* ω-Hf, dilute Al impurity: DFT (r2SCAN) (remark: it replaces Hf) solution energy relative to the elemental solute -0.46 eV, solute misfit volume -4.2 Å³ per solute atom
* Rb2MnTe2 [Ibam], (130) surface, ending in Rb over half a plane of Te and RbTe, from the bulk band edges: r²SCAN+rVV10 ionization energy 3.40 eV
* TmAgSe₂ (thulium silver selenide) [P2₁2₁2₁], Tm interstitial: hybrid DFT (HSE06) (remark: From another starting structure this defect rearranged the whole cell, so a lower form exists, its energies are upper limits, and its levels may be wrong; 4f levels left out) (+2/+3) CTL above the VBM 1.53 eV, (+2/+3) CTL below the CBM 0.52 eV, (+1/+2) CTL above the VBM 1.75 eV, (+1/+2) CTL below the CBM 0.30 eV, (0/+1) CTL above the VBM 1.96 eV, (0/+1) CTL below the CBM 0.09 eV
* rutile SnO₂ [P4₂/mnm], substitutional C on the O site: hybrid DFT (HSE06) metastable (+2/+3) CTL above the VBM 0.83 eV, metastable (+2/+3) CTL below the CBM 2.01 eV, metastable (-1/0) CTL above the VBM 2.10 eV, metastable (-1/0) CTL below the CBM 0.74 eV